First-principles data

Within r2SCAN+rVV10, ZnC2O4·4H2O (space group P3121) is found to have a specific heat capacity at constant volume c_V (T = 298 K) of 1.08 kJ/(kg K).